At the RPBE//rev-vdW-DF2 level, the elementary step Mo(PF2)2(PF3)* + * → Mo(PF2)(PF3)* + PF2* on Mo(110) (remark: this method puts whole depositions too far uphill; a ligand is bound by another atom than usual) shows a reaction energy at infinite separation of the adsorbed species of -0.21 eV.

According to HSE06, interstitial O atom in the vicinity of the SiO2/Si3N4 interface (1.9 Å into the amorphous SiO2 from interface 1, bonded to 2 Si at charge +2, bonded to 2 Si at charge -2) (remark: one site in one model; includes a wider rearrangement of the stack; the defect moves or rebonds away from this site; not converged with the cell's size; this method missed its lab check) has a +2/+1 trap level above the valence band edge of amorphous Si3N4 of 0.26 eV, an Ec − E(+2/+1), amorphous Si3N4 of 4.19 eV, a +2/+1 trap level above the valence band edge of amorphous SiO2 of 2.67 eV, an Ec − E(+2/+1), amorphous SiO2 of 4.81 eV, a +1/0 trap level above the valence band edge of amorphous Si3N4 of 0.83 eV and an Ec − E(+1/0), amorphous Si3N4 of 3.62 eV.

At the HISS + transition-state theory with a kT/h prefactor level, a threefold-coordinated Ge with a dangling bond, bonded to two Ge and one Si, near the interface of SiO2 on strain-relaxed Si0.25Ge0.75(001) (0.5 Å into the Si0.25Ge0.75 from interface 2, total charge 0, reaction: Ge• + H2 → Ge-H + H) (remark: one path at one site in one model; the released atom ends up bonded, not free; the reactants have a lower arrangement; the same calculation in HSE06 missed its lab check) shows a log10 of the zero-point-energy-corrected forward reaction frequency in Hz (s⁻¹) at 125 °C of 7.8 and a log10 of the zero-point-energy-corrected forward reaction frequency in Hz (s⁻¹) at 400 °C of 10.1.

At the HSE06 on r²SCAN+rVV10 geometries level, calcium-doped Hf0.5Zr0.5O2 in the polar Pca2_1 phase, Ca on 3.12% of cation sites with compensating V_O on 1.56% of O sites (clamped to the polar phase's (111) plane at 0% biaxial strain, in its own lowest orientation, one quasi-random Zr16Hf15CaO63 cell) (remark: not checked against measurements) shows a ΔE relative to the polar Pca2_1 film of 0.0 meV per formula unit.

According to r2SCAN, a free-standing 0.62 nm thick (111) film of Cu (Fm-3m) (3 atomic layers, with 9 H atoms/nm² adsorbed in an ordered layer on the top face, 300 K, current along [10-1]) (remark: not checked against measurements) has a width-normalized ballistic conductance at ΔEF = -0.2 eV of 6.21 G₀/nm, a width-normalized ballistic conductance at ΔEF = -0.1 eV of 5.66 G₀/nm, a width-normalized ballistic conductance at ΔEF = +0.1 eV of 5.15 G₀/nm and a width-normalized ballistic conductance at ΔEF = +0.2 eV of 5.79 G₀/nm.

At the scalar-relativistic r²SCAN level, an isolated pair of neutral Fe and As atoms (lowest electronic state found, positive if the As end is positive) shows a dipole moment with the atoms 1.2 Å apart of 0.75 D, a dipole moment with the atoms 1.3 Å apart of 0.30 D, a dipole moment with the atoms 1.4 Å apart of -0.27 D, a dipole moment with the atoms 1.5 Å apart of -0.71 D, a dipole moment with the atoms 1.6 Å apart of -1.07 D and a dipole moment with the atoms 1.8 Å apart of -2.77 D.

According to harmonic transition-state theory on optB88-vdW//rev-vdW-DF2, the reaction cyclo[CH(SiH3)CHCHCHCH]* → cyclo[CH(SiH2)CHCHCHCH]* + H* on Si-terminated IrSi(011) (axes b < a < c) (remark: the same calculation in rev-vdW-DF2 missed its lab check on barriers; it probably has a faster way to split; DFT didn't follow the whole path) has a decadic logarithm of the forward rate coefficient in s⁻¹ at 200 °C of 5.0, a decadic logarithm of the forward rate coefficient in s⁻¹ at 300 °C of 6.3, a decadic logarithm of the forward rate coefficient in s⁻¹ at 400 °C of 7.1, a log₁₀(k_−1/s⁻¹), reverse step, per site with θ = 1 for each reacting adsorbate, T = 300 °C of -3.6 and a log10 of the reaction probability per gas-surface collision at 300 °C of -0.1.

According to HSE06-D3(BJ)//r²SCAN+rVV10, the reaction N-[C3H7Cl2Si]* + Hf(NMe2)4 → N-Hf(NMe2)3* + [C3H7Cl2Si]NMe2 (Hf(NMe2)4 = tetrakis(dimethylamido)hafnium) at a full inhibitor layer of trichloro(propyl)silane (bound by Si(nPr)Cl3 + H* → SiC3H7Cl2* + HCl; 2.6 per nm²) on a-Si3N4 with an areal density of 4.3 per nm² for NH2 and 4.3 per nm² for NH (1.16 nm² cell) (remark: not checked against measurements; from a constrained structure, not a true saddle; its edge-sharing tetrahedra may be unusually reactive; one patch of a glass that a learned potential made; the slab has a lower form) has a saddle-point energy relative to the isolated reactants of 5.10 eV and an Ea from the adsorbed state of 5.93 eV.